Computed values

Compound, Case, Method, Result
reactant complex of the gas-phase oxidative addition Rh(MeCp) + SiH2Cl2 → Rh(SiH2Cl)(MeCp)Cl, spin multiplicity 3, ωB97X-D3(BJ), "S − ΣS(free reactants) at 298 K, 1 bar -170.5 J/(mol K); additional inter-reactant Rh–H bond distance 1.61 Å; Mayer bond order (MBO) of the additional Rh–H bond linking the reactants 0.61; Hirshfeld fragment charge (first reactant) 0.20 e; Nα − Nβ on the first reactant fragment 1.82"
the reactant complex of the gas-phase ligand exchange AlF3 + Si2H6 → AlHF2 + SiH3SiH2F, singlet, ωB97X-D3(BJ), "S − ΣS(free reactants) at 298 K, 1 bar -133.0 J/(mol K); additional inter-reactant Al–Si bond distance 2.93 Å; Mayer bond order (MBO) of the additional Al–Si bond linking the reactants 0.17; Hirshfeld fragment charge (first reactant) -0.21 e"
an intermediate of the gas-phase protolysis Ru(EtCp)(dmpd) + HCl → Ru(EtCp)Cl + Hdmpd, "singlet, whose only reacting bonds are the old Ru-C and the new H-C; Hdmpd: 2,4-dimethyl-1,3-pentadiene, dmpd: 2,4-dimethylpentadienyl", ωB97X-D3(BJ), "S − ΣS(free reactants) at 298 K, 1 bar -144.2 J/(mol K); additional inter-reactant Ru–H bond distance 1.86 Å; Mayer bond order (MBO) of the additional Ru–H bond linking the reactants 0.23; Hirshfeld fragment charge (first reactant) 0.55 e"
product complex of the gas-phase oxygen transfer Ru(C6H6) + N2O → RuO(C6H6) + N2, spin multiplicity 3, ωB97X-D3(BJ) (ωB97X-V for some structures), "S − ΣS(free reactants) at 298 K, 1 bar -119.8 J/(mol K)"